First-principles data

a-SiO2 surface at a coverage of 4.1 OH/nm², band of the bend of OH bonded to Si (mixed with the motion of the slab's own bonds; the 3rd highest in wavenumber of 3 such; one mode per cell) at the reacting site before the step O-H* + SiMe3(OEt) → O-SiMe2(OEt)* + CH4, cell covering 1.5 square nanometres | PBEsol (remark: not checked against measurements; one small patch, and a learned potential made the glass; less sure, as it couples to atoms that were held) | surface-normal component of the infrared intensity per cell: 14 km/mol
α-alumina, N–Ca complex (NO–CaAl), charge +1, spin 1/2, about C1 symmetry, nucleus: Al with 4 O at 1.75 to 2.13 Å and 1 N at 1.88 Å, 1.88 Å from the atom with the most spin | HSE06 (remark: this charge is never the stable one) | aluminum-27 nuclear quadrupole coupling eQV_zz/h: 8.79 MHz | η: 0.80 | integrated spin magnetization in the atom's Voronoi volume: -0.002 electrons | integrated s spin density inside the atomic PAW sphere: -0.001 electrons | atomic d spin population ρd (PAW sphere): 0.001 electrons
amorphous In-Ga oxide (In:Ga = 1:1), O atom (bonded to 1 In and 2 Ga; to 2 In and 2 Ga without the defect; 2.48 Å from the defect) at interstitial H (charge -1; as a hydroxyl; nearest metals In at 2.5 Å, In at 2.5 Å, In at 2.6 Å, In at 2.8 Å and Ga at 3.0 Å) | r2SCAN (remark: not checked against measurements; a learned potential made the glass; metals trap two of the electrons, and in HSE06 such forms are almost never as stable as charge +1; includes a lasting rearrangement of the glass; without the cell's charged background, about 0.2 eV higher per unit of positive charge; with the core hole its sign may differ) | initial-state O 1s core-level binding energy shift relative to the O average in the defect-free film: 0.00 eV | defect-induced initial-state shift in the O 1s binding energy of the same atom: -0.28 eV
ferroelectric t-PbTiO3(001) (space group P4mm) between O-terminated IrO2(110) electrodes in short circuit, 11 cation planes thick, ending in TiO2, rutile IrO2 strained to fit the film, abrupt single-domain model, planes counted from the interface that the polarization points away from | r2SCAN+rVV10 (remark: not checked against measurements; an electrode reconstructed) | layer-averaged cation Bader charge (cation layer 7): 2.29 e | layer-averaged cation Bader charge (cation layer 8): 1.43 e | layer-averaged cation Bader charge (cation layer 9): 2.28 e | layer-averaged cation Bader charge (cation layer 10): 1.35 e | layer-averaged cation Bader charge (cation layer 11): 2.21 e
atomic I adsorbed on Si-terminated MnP-type RhSi(011) (axes b < a < c) precovered with 8.2 I per nm², 1.58 nm² of surface per periodic cell | r2SCAN+rVV10//rev-vdW-DF2 (remark: the same calculation in rev-vdW-DF2 missed its lab check on clean surfaces; the layer rearranges into a higher form than its reference, and a lower one may exist) | energy of adsorption (negative = exothermic): -1.03 eV | change in adsorption energy relative to the clean surface (positive = weaker binding): 1.56 eV
Si0.5Ge0.5(100) with OH-terminated Si and H-terminated Ge on every dimer, on alternate sides of the row, reaction O-H* + TiCl4 → O-TiCl3* + HCl (first ligand exchange), cell cross-section 1.22 nm² parallel to the surface | RPBE//r2SCAN+rVV10 (remark: not checked against measurements; one random arrangement of the alloy) | E_ads before reaction (negative = bound): 0.34 eV | reaction energy from separated reactants to separated products: 0.00 eV | ΔE_rxn from the separated reactants to the separated products, at the most favourable site found: -0.04 eV | E_rxn with the gaseous product still adsorbed, relative to the separated reactants: 0.39 eV | E_des (product): -0.39 eV
Re-doped Σ11 (113)[1-10] symmetric tilt grain boundary in fcc Cu, one impurity atom per 0.85 nm² | r2SCAN (remark: this method missed its lab check) | segregation energy at the preferred site with respect to the substitutional position in bulk Cu (negative = exothermic): -0.09 eV
GeH(SiH3)(OH)-SiH3 + ClO⁻ reaction in aqueous solution (Ge–Si bond oxidation, SiGe cluster model), microsolvated by 3 additional H2O, c(etchant) = 1 mol/L, oxidation in multiple steps | ωB97M-V/SMD//B3LYP-D4 (remark: this method missed its lab check; only the oxidant's O transfer was searched, and its Cl transfer may be much faster; ωB97M-V's barriers for Ge and SiGe are far above those from measured etch rates) | gas-phase electronic term ΔE‡_gas of the Gibbs energy of activation at 25 °C: -98.3 kJ mol⁻¹ | contribution of implicit solvation to the free energy of activation at 25 °C: 69.7 kJ mol⁻¹ | ΔZPE‡ at 25 °C: 12.6 kJ mol⁻¹ | thermal correction to ΔH‡ at 25 °C (ZPE not included): -4.1 kJ mol⁻¹ | entropy correction (-TΔS) to the Gibbs activation energy at 25 °C: 65.0 kJ mol⁻¹
the aqueous cleavage of the Ge-Ge bond of Ge(GeH3)(OH)2-GeH3 (a cluster model of germanium) by F⁻, 1 further explicit water, etchant at 1 mol/L, associative path | ωB97M-V/SMD//B3LYP-D4 (remark: this method missed its lab check; with so few waters the separated reactants lie too high, so the etchant seems too reactive) | product-complex free energy at 25 °C, referenced to the free reactants: -11.3 kJ mol⁻¹
non-crystalline InGaZnO4 formed by cooling at 3 kelvin per picosecond, O atom (bonded to 3 In and 1 Ga; 2.75 Å from the defect) at an O vacancy (charge +2; the missing O was bonded to 3 Ga; nearest metals Ga at 1.6 Å, Ga at 2.1 Å, Ga at 2.7 Å, Ga at 2.7 Å and In at 3.2 Å) | HSE06 on r2SCAN geometries (remark: such values missed their lab check; a learned potential made the glass; includes a lasting rearrangement of the glass) | ¹⁷O quadrupolar coupling constant C_Q: 2.99 MHz
monoclinic zirconia (P2_1/c), vacancy–Y complex (VO–YZr), charge +1, on the O site with 3 Zr at 2.05 to 2.16 Å, atom: O with 2 Zr at 2.00 to 2.11 Å and 1 Y at 2.24 Å, 2.2 Å from the defect | HSE06 ΔSCF on r2SCAN geometries (remark: such values missed their lab check) | O 1s binding energy shift with respect to the corresponding site in the pristine bulk: 0.20 eV | O 1s core-level shift with respect to the site-averaged pristine bulk value: -0.05 eV
BP (F-43m), N on P's site at the coherent twin boundary on (111), a rotation twin, charge 0, relative to its site in the bulk | r2SCAN (VASP) (remark: not checked against measurements) | site energy ΔE in a hexagonal (h) stacking environment, 1.0 Å from the centre of the planar defect towards the cation-terminated face: 0.100 eV | site energy at 1.6 Å from the fault center toward the anion face (cubic stacking): 0.018 eV | E_site at d = 3.6 Å from the fault center (cation-face side, cubic layer): 0.024 eV | site energy at 4.3 Å from the fault center toward the anion face (cubic stacking): 0.002 eV | site energy at 6.9 Å from the fault center toward the anion face (cubic stacking): 0.000 eV
amorphous In-Ga-Zn oxide (In:Ga:Zn = 4:1:1), Ga atom (bonded to 4 O; 3.79 Å from the defect) at an O vacancy with one H 4.0 Å away (charge -1; as H on metal; the missing O was bonded to 4 In; the metals nearest to the vacant site are In at 1.7 Å, In at 1.9 Å, In at 2.0 Å, Zn at 3.7 Å and Ga at 3.8 Å) | r2SCAN (remark: not checked against measurements; a learned potential made the glass; metals trap two of the electrons, and in HSE06 such forms are almost never as stable as charge +1; without the cell's charged background, about 0.2 eV higher per unit of positive charge; with the core hole its sign may differ) | initial-state Ga 1s core-level binding energy shift relative to the Ga average in the defect-free film: -0.13 eV | defect-induced initial-state shift in the Ga 1s binding energy of the same atom: -0.01 eV
HfZrO4 (Pc), C on O's site next to La on Zr's site, an ordered alloy, in its lowest form at each charge | r2SCAN (remark: not checked against measurements) | min eig(Pij), elastic dipole tensor, q = -1, EF − E_VBM = 0 (positive for expansion): 13.7 eV | intermediate principal double-force moment of the defect (elastic dipole, positive = expansive), charge -1, Fermi level at the top of the valence band: 19.4 eV | maximum principal elastic dipole, charge -1, EF − E_VBM = 0 (positive for expansion): 31.8 eV
the reaction HCOOH* → HCOO* + H* on Rh(211) precovered with 1.7 acac per nm², 1.78 nm² cell, acac: acetylacetonate | r2SCAN+rVV10//rev-vdW-DF2 (remark: not checked against measurements; the slab's lower magnetic state isn't used) | ΔE of reaction with adsorbates at infinite separation: -1.01 eV
rhombohedral perovskite lanthanum aluminate, Si hopping between interstitial positions, path: the lowest for long-range travel, charge +4 | PBEsol (remark: depends on the cell's size; not checked against measurements) | diffusion barrier: 1.12 eV
TiF4_ads + H_ads → TiF3_ads + HF_ads on the Si-terminated C54-TiSi2(111) surface pre-covered by 17.6 hydrogen atoms per square nanometre, 1.36 nm² of surface per periodic cell | RPBE//rev-vdW-DF2 (remark: the layer has a lower arrangement that the search missed; the barrier may be too high, as the path starts above the reactants' lowest state; the surface itself rearranges; the layer rearranges into a higher form than its reference, and a lower one may exist; the search may have missed a lower arrangement of the layer; may include a further rebuilding of the surface; a lower path, on which other bonds change too, may exist; the clean surface's value is doubtful; the barrier may be too low, as DFT didn't follow the whole path; it binds differently on the clean surface) | difference in gas-referenced transition-state energy between the covered and clean surfaces (covered − clean): 1.49 eV
S substituting for Ir at the coincidence interface of IrAl(110) with Ta-terminated WC-type TaN(0001), area per solute 1.14 nm², supercell with 9:16 surface cells, rotation angle 5.9°, in-plane strains in TaN of -0.4% and -4.2% | PBEsol (remark: the same calculation in r2SCAN missed its lab check; an idealized interface, with no sites tried inside the TaN; the conductor would break within itself first) | change in Griffith work of interfacial separation per solute atom (Rice-Wang, negative if embrittling), solute on the TaN fracture surface: -3.37 eV
perfect crystal of hcp Ru, tensile test along the (10-15) normal at 0 K with fixed in-plane lattice parameters and no shear, slip prevented by using the smallest cell, tension taken as positive | r2SCAN | axial stress at an applied strain of 13.5%: 40.0 GPa | axial stress at an applied strain of 15%: 37.9 GPa | axial stress at an applied strain of 18%: 34.3 GPa
SiOₓ glass (x = 1.5, simulated as Si44O66), reaction Si-O + HCl → Si-Cl + H-O of one molecule with one Si-O bond, for cleavage of one representative 1.63 Å bond between the attacked Si, bound to 3 O and 1 Si, and the leaving O, bridging 2 Si at 146° | PBE0-D3(BJ) on r2SCAN+rVV10 geometries (remark: not checked against measurements; the glass is a bond-switching model) | ΔE(free molecule + empty glass → pre-reaction complex): 0.19 eV
F adsorbed on clean Au(111), coverage 27.5 nm⁻², removal of one surface atom as AuF(g), simulation cell with a 0.87 nm² cross-section parallel to the surface | RPBE//r2SCAN+rVV10 (remark: not checked against measurements; a rebuilt layer, which a real surface needn't reach; an upper bound) | removal energy of the most easily removed site found, with surface species providing any ligands: 1.97 eV
gaseous Ru(OH), name: hydroxoruthenium | G0W0@ωB97X-D3(BJ)//ωB97X-D3(BJ) (remark: not checked against measurements) | binding energy of occupied level 1, counted from the highest, with levels of like energy grouped: 7.3 eV | binding energy of occupied level 2, counted from the highest, with levels of like energy grouped: 7.6 eV | binding energy of occupied level 3, counted from the highest, with levels of like energy grouped: 7.9 eV | binding energy of occupied level 4, counted from the highest, with levels of like energy grouped: 8.6 eV | binding energy of occupied level 5, counted from the highest, with levels of like energy grouped: 9.1 eV | binding energy of occupied level 6, counted from the highest, with levels of like energy grouped: 9.7 eV
Mg_i in amorphous Ni60Nb40, starting positions at the largest voids, after relaxation, mean over sites | r2SCAN (remark: a learned potential made the glass) | net atomic charge of Mg from Bader analysis, saddle point of the easiest hop: 1.52 e | volume of the Bader basin of Mg at the easiest hop's saddle: 5.2 Å³ | magnetic moment of Mg at the saddle point of the lowest-barrier hop: 0 μ_B | shortest interatomic distance to Mg at the saddle point of the minimum-barrier jump: 2.31 Å
monoclinic HfO2 (P21/c), C on O's site next to Sn on Hf's site, on the O site with 4 Hf neighbours at a mean 2.20 Å, net spin 2 μB at charge 0 and 1 μB at charge -1, in a metastable form at charge 0 | HSE06 (remark: one charge is never the lowest (negative U); the host also self-traps holes; such energies were too low in their lab check) | vertical transition energy for radiative hole capture, initial charge state -1: 1.64 eV | vertical optical ionization energy, hole to the valence band, initial charge state 0: 3.62 eV
the reaction 2 W(s) + NH3(g) → W2N(s) + 3/2 H2(g) | RPBE//rev-vdW-DF2 (remark: not checked against measurements) | electronic energy change of the reaction, ΔE: 0.71 eV | ΔrG at 200 °C, pi = 1 bar for every gas: 0.27 eV | ΔrG at 300 °C, pi = 1 bar for every gas: 0.24 eV | ΔrG at 400 °C, pi = 1 bar for every gas: 0.21 eV
wurtzite aluminum nitride, Ti–Sc complex (TiAl–ScAl), charge -1, spin 1, about Cs symmetry, nucleus: Sc with 4 N at 2.05 to 2.09 Å, part of the defect, 2.85 Å from the atom with the most spin | HSE06 (remark: not checked against measurements) | CQ(⁴⁵Sc): 8.90 MHz | η: 0.53
gas-phase ligand exchange MoH2(EtCp)2 + AlH3 → MoH3(EtCp) + AlH2(EtCp) | r2SCAN-D4//ωB97X-D3(BJ) (remark: not checked against measurements; the saddle lies below the separated products) | enthalpy of activation at 298 K (triplet pathway, from separated reactants): 72.9 kJ mol⁻¹
one S atom on a suspended h-BN monolayer with a V_B whose 3 rim atoms are O-substituted | RPBE-D3(0) on r2SCAN+rVV10 geometries (remark: r2SCAN+rVV10 missed the one such barrier measured; bonds of the sheet break open; partly strain, at r2SCAN+rVV10's lattice constant) | energy at the permeation saddle point (free-atom limit taken as zero): 1.51 eV | energy relative to an adatom on the pristine sheet, at the transition state for passing through: 2.23 eV
clean niobium (110) surface, ordered monolayer of the amine C12H27N (R-NH2 → RNH2*, R = dodecyl), packing density 4.34 molecules/nm², 1 per supercell | r2SCAN+rVV10 on rev-vdW-DF2 geometries (remark: this kind of calculation missed its lab check; such changes were mostly too negative) | work function change upon coating: -2.81 eV
amorphous In-Ga-Zn-O (In:Ga:Zn = 1:1:4), Ga atom (bonded to 4 O; 3.32 Å from the defect) at an O vacancy (charge 0; the missing O was bonded to 1 In, 1 Ga and 2 Zn; nearest metals Ga at 1.6 Å, Zn at 1.7 Å, In at 2.1 Å, Zn at 2.6 Å and Ga at 3.3 Å) | r2SCAN (remark: not checked against measurements; a learned potential made the glass; with the core hole its sign may differ) | initial-state Ga 1s core-level binding energy shift relative to the Ga average in the defect-free film: -0.32 eV | defect-induced initial-state shift in the Ga 1s binding energy of the same atom: 0.01 eV
Ir(C5H7O2)(CO)2 adsorbed on Ir(211) with 2.2 preadsorbed B per nm², 1.82 nm² cell, acac: acetylacetonate | optB88-vdW//rev-vdW-DF2 (remark: the same calculation in rev-vdW-DF2 missed its lab check on clean surfaces) | energy of adsorption (negative = exothermic): -3.54 eV
amorphous Ga2O3 (a-Ga2O3), O atom (bonded to 3 Ga at 1.81 to 2.03 Å), pristine, quenched model 7 | r2SCAN (remark: such values missed their lab check; a learned potential made the glass) | ¹⁷O quadrupolar coupling constant C_Q: 6.16 MHz | quadrupole asymmetry parameter η: 0.30